First-principles data

According to PBEsol on HSE06 geometries, the complex formed by Ca substituting for Ga and Cd substituting for Ga (Ca(Ga)–Cd(Ga)) in alpha-gallium mononitride (charge +1, spin 3/2, about C1 symmetry, nucleus: Ga with 4 N at 1.91 to 1.95 Å, 4.09 Å from the atom with the most spin) (remark: a state with opposed spins is lower; the ground state is unsure; the isotropic part lacks core polarization) has a ⁶⁹Ga isotropic hyperfine coupling of -27.1 MHz and a Ga-69 dipolar hyperfine constant A_dip (A∥ = A_iso + 2A_dip) of 0.78 MHz.